DFT results

r2SCAN gives the 24 Zn atoms in low-density amorphous InGaZnO₄ (5.53 g/cm³) (pristine structure from quench run 6) (remark: not checked against measurements; a learned potential made the glass) a standard deviation over atoms of the initial-state Zn 1s shift of 0.31 eV, a lowest initial-state Zn 1s binding-energy shift (relative to their mean) of -0.68 eV and a highest initial-state Zn 1s binding-energy shift (relative to their mean) of 0.53 eV.
r2SCAN+rVV10 predicts that the reaction O-H* + InCl3 → O-InCl2* + HCl (first ligand exchange) on OH-terminated α-cristobalite SiO₂(101) with 4.9 OH nm⁻² as single silanols (in-plane supercell area of 1.63 nm²) (remark: charges from the smooth valence density) has a Bader charge of the reacting O atom at the transition state of -1.45 e, a Bader charge of the reacting H atom at the transition state of 0.45 e, a Bader charge of the reacting In atom at the transition state of 1.79 e and a Bader charge of the reacting Cl atom at the transition state of -0.50 e.